DFT results

Compound	Symmetry	Functional	Result
Br₈Hg₂PdRb₂	C2/m, no. 12	r2SCAN+rVV10	√⟨u_a²⟩ of Pd at 298 K 0.135 angstrom; Pd rms displacement from equilibrium along b, ⟨u_b²⟩^(1/2), at 298 K 0.128 angstrom; root mean square atomic displacement (Pd, ∥ c, 298 K) 0.142 angstrom; √⟨u_a²⟩ of Br at 298 K 0.152 angstrom; Br rms displacement from equilibrium along b, ⟨u_b²⟩^(1/2), at 298 K 0.204 angstrom; root mean square atomic displacement (Br, ∥ c, 298 K) 0.176 angstrom
NNaSn	P6₃mc, no. 186	r2SCAN+rVV10 and r2SCAN	conduction-band Fröhlich electron–phonon coupling constant 0.398; Eb (electron polaron) 22 meV; polaron mass for electrons 0.24 mₑ; ⟨ħω_LO⟩ 56 meV